Formula & Symmetry & System & Theory & Remark & Result \\
\hline
TlSnBr$_{3}$ & #161 & In incorporated on the Tl sublattice, site fraction 1/6 & r2SCAN & - & theoretical widest gap near the Fermi level 1.626 eV; theoretical gap between filled and empty levels 1.626 eV \\
(0 0 1)-oriented YCu$_{3}$P$_{2}$ surface & #12 & 6.3 Å thick film & r2SCAN & doubtful: it includes the strain energy of another functional's geometry & surface energy 0.94 J/m2 \\
NbWS$_{3}$Se & #11 & two-dimensional crystal, 1 monolayer & r2SCAN+D3(BJ) & doubtful & work function 6.01 eV \\
MgInAsSe & #160 & - & HSE06 & - & volume 27.6 Å³/atom \\